Within HSE06 on r2SCAN geometries, an O atom (bonded to 1 In and 2 Zn; 2.98 Å from the defect) at interstitial H (charge -1; as H on metal; nearest metals Zn at 1.8 Å, In at 1.9 Å, In at 2.3 Å, Zn at 2.8 Å and Zn at 3.2 Å) in amorphous In-Zn mixed oxide with a molar In-to-Zn ratio of 1:2 (remark: such values missed their lab check; a learned potential made the glass; usually not the lowest form at this charge; includes a lasting rearrangement of the glass) is found to have a quadrupole coupling C_Q of ¹⁷O of 4.36 MHz.

Within HSE06 on r2SCAN geometries, an O atom (bonded to 3 In and 1 Ga; 3.10 Å from the defect) at an O vacancy holding one H (charge +1; as H on metal; the missing O was bonded to 3 In and 1 Zn; nearest metals In at 2.2 Å, In at 2.3 Å, Zn at 2.5 Å, In at 2.6 Å and Ga at 3.3 Å) in amorphous In-Ga-Zn oxide (In:Ga:Zn = 4:1:1) (remark: such values missed their lab check; a learned potential made the glass) is found to have a quadrupole coupling C_Q of ¹⁷O of 3.35 MHz.

An O atom (bonded to 4 In; 3.69 Å from the defect) at interstitial H (charge -1; as H on metal; nearest metals In at 1.8 Å, In at 2.0 Å, In at 2.9 Å, In at 3.1 Å and In at 3.1 Å) in amorphous In2O3 was studied in LAK on r2SCAN geometries (remark: such values missed their lab check; a learned potential made the glass; usually not the lowest form at this charge; includes a lasting rearrangement of the glass), where its quadrupole coupling C_Q of ¹⁷O equals 1.46 MHz.

An O atom (bonded to 3 Ga at 1.86 to 1.90 Å) (the 3rd highest in coupling of 3 such) in amorphous Ga-Zn oxide (Ga:Zn = 5:1) (defect-free, quenched sample 7) was studied in HSE06 on r2SCAN geometries (remark: such values missed their lab check; a learned potential made the glass), where its quadrupole coupling C_Q of ¹⁷O equals 5.83 MHz.

An O atom (neighbours Ga at 1.81 Å (which has 4 O), Zn at 1.87 Å (4 O), Zn at 2.07 Å (5 O); 2.63 Å from the defect) at an O vacancy (charge +2; the missing O was bonded to 2 Ga and 2 Zn; nearest metals Ga at 2.2 Å, Zn at 2.4 Å, Zn at 2.5 Å, Ga at 2.6 Å and Ga at 3.2 Å) in amorphous Ga-Zn mixed oxide with a molar Ga-to-Zn ratio of 1:1 was studied in HSE06 on r2SCAN geometries (remark: such values missed their lab check; a learned potential made the glass), where its quadrupole coupling C_Q of ¹⁷O equals 5.03 MHz and its field-gradient asymmetry η equals 0.25.

An O atom (bonded to 3 Ga; 3.24 Å from the defect) at an O vacancy (charge +2; the missing O was bonded to 2 Ga and 1 Zn; nearest metals Zn at 1.9 Å, Ga at 2.5 Å, Ga at 2.8 Å, Ga at 2.8 Å and Ga at 3.2 Å) in amorphous Ga-Zn mixed oxide with a molar Ga-to-Zn ratio of 2:1 was studied in r2SCAN (remark: such values missed their lab check; a learned potential made the glass), where its quadrupole coupling C_Q of ¹⁷O equals 5.22 MHz and its field-gradient asymmetry η equals 0.45.

Within HSE06 on r2SCAN geometries, an O atom (bonded to 3 In; 3.10 Å from the defect) at interstitial H (charge -1; as a hydroxyl; nearest metals In at 2.6 Å, In at 2.7 Å, In at 2.7 Å, In at 3.0 Å and In at 3.1 Å) in amorphous In-Zn oxide (In:Zn = 5:1) (remark: such values missed their lab check; a learned potential made the glass; it may ionize in a larger cell; metals trap two of the electrons, and in HSE06 such forms are almost never as stable as charge +1; includes a lasting rearrangement of the glass) is found to have a quadrupole coupling C_Q of ¹⁷O of 6.83 MHz.

Within LAK on r2SCAN geometries, an O atom (bonded to 4 Zn; 3.27 Å from the defect) at an O vacancy (charge 0; the missing O was bonded to 1 In, 1 Ga and 2 Zn; nearest metals Zn at 1.8 Å, In at 1.9 Å, Zn at 1.9 Å, Ga at 2.5 Å and Zn at 3.4 Å) in amorphous phase of In-Ga-Zn-O with 1:1:2 cation stoichiometry (remark: such values missed their lab check; a learned potential made the glass) is found to have a quadrupole coupling C_Q of ¹⁷O of 3.01 MHz.